| Crystal | Symmetry | System | Method | Remark | Result | measured |
|---|---|---|---|---|---|---|
| ordered Mg0.75Cd0.25Te0.25S0.75 | R3m | [11-20] axis strained uniaxially by -0.5% | DFT-r2SCAN | - | V/N 25.7 Å^3/atom | - |
| Ga2O3 | R3m | -0.5% biaxial strain in the (0001) plane | DFT-HSE06 | - | calculated bandgap 3.81 eV | Ga2O3 (phase not stated): band gap 4.8 eV (native surface oxide on Ga) |
| Cs2Pt3Se4 | Fmmm | - | DFT-r2SCAN | - | ε_s 9.3 | - |
| CaMg2Bi2 | P-3m1 | -0.75% isotropic strain within the (0001) plane | DFT-PBEsol | doubtful: two programs disagree under PBEsol | calculated bandgap 0.60 eV | - |
| ordered Sc3Al0.5Ga0.5Si2 | C2/m | - | DFT-PBEsol | - | polycrystalline P-wave velocity 7.062 km s⁻¹; transverse acoustic velocity v_T in polycrystalline form 4.153 km s⁻¹; Debye temperature Θ_D from the average sound velocity 520.8 K | - |
| In6GaNAs6 | R3m | - | PET-OMAD-S (machine-learned potential) | without LO-TO splitting | ω_max(Γ) 512 cm^-1 | - |
| TiAlGe | P-62m | - | rSCAN | - | calculated bandgap 0.00 eV | - |
| Ag2SrSnCl6 | R3 | - | PBE0 | - | V/N 28.4 Å^3/atom | - |
| Mg2ZnTe3 | P63/mcm | - | PBEsol+U | - | calculated direct band gap 0.893 eV | - |
| Ta3Ti2CN4 | P-6m2 | - | PBEsol+SOC | - | electronic DOS in a window of about ±0.2 eV centered on the Fermi energy 0.543 states/eV per atom; highest spin magnetic moment among all atomic sites 0.200 Bohr magnetons; maximum absolute site-resolved orbital moment m_orb 0.004 Bohr magnetons | - |
| NaAlTe2 | R-3m | - | DFT-r2SCAN | - | calculated direct band gap 1.184 eV | - |
| SrCaTi2N4 | P4mm | - | SevenNet-l3i5 (machine-learned potential) | - | lowest optical-branch frequency at the BZ center (negative for an imaginary mode) 104.6 cm^-1 | - |
| B4AsSb3 | R3m | - | HSEsol+SOC | - | calculated direct band gap 1.487 eV | - |
| AuGaS2 | I-42d | - | PET-MAD-S 1.6 (machine-learned potential) | - | V/N 21.1 Å^3/atom | - |
| MoBr6 | P-31m | at p = 1.5 GPa | r2SCAN+D3(BJ) | - | unit-cell parameter a 6.194 Å; c 5.674 Å; volumetric mass density 5.067 g/cc; mean nearest-neighbour distance 2.455 Å; shortest bond length from Br to its first coordination sphere 2.455 Å; longest Br–neighbour distance in the first coordination sphere 2.455 Å | - |
| Li3PSe4 (lithium tetraselenophosphate) | P-43m | - | DFT-HSE06 | - | volumetric mass density 2.453 g/cc; mean nearest-neighbour distance 2.350 Å; unit-cell parameter a 6.291 Å; average distance from the Se site to its first coordination shell 2.202 Å | - |
| Co3CuAl2 | P4mm | -1.5% isotropic strain within the (001) plane | DFT-HSE06 | - | magnetic moment per atom 0.87 μ_B/atom | - |
| Li3AgCl4 | I-42m | - | DFT-PBEsol | - | second-order elastic constant C33 30.88 GPa; second-order elastic constant C44 9.91 GPa; ν_H 0.389; polycrystalline P-wave velocity 3.703 km s⁻¹; transverse acoustic velocity v_T in polycrystalline form 1.581 km s⁻¹; Debye temperature Θ_D from the average sound velocity 191.9 K | - |
| Heusler MnNi2Sb | Fm-3m | - | DFT-HSE06 | without LO-TO splitting | ω_max(Γ) 203 cm^-1 | - |
| MgAs2 | I4_122 | - | DFT-r2SCAN | - | V/N 24.1 Å^3/atom | - |
| ordered TiPtGe0.75Si0.25 | Pmm2 | - | DFT-PBEsol | - | calculated direct band gap 0.893 eV | - |
| AuCuBr6 | R-3 | - | SG4 | - | V/N 26.3 Å^3/atom | - |
| Ca2La2Ir | P4/mmm | - | DFT-r2SCAN | doubtful | ρλ along the c-axis 28.44 10⁻¹⁶ Ω m² | - |
| CuBS2 | I-42d | - | DFT-r2SCAN | - | lowest optical-branch frequency at the BZ center (negative for an imaginary mode) 103.8 cm^-1; mean electronic dielectric constant ε_∞ 7.783; n_∞ (orientational average) 2.790 | - |